First-principles data

a-InZnO (In:Zn = 2:1), In atom (bonded to 6 O; to 5 O without the defect; 2.10 Å from the defect) at an O vacancy (charge +2; the missing O was bonded to 3 In and 1 Zn; nearest metals Zn at 1.9 Å, In at 2.1 Å, In at 2.4 Å, In at 2.9 Å and In at 3.3 Å) by LAK on r2SCAN geometries (remark: such values missed their lab check, which had only other elements; a learned potential made the glass; includes a lasting rearrangement of the glass) => ¹¹⁵In NQCC (C_Q) -56 MHz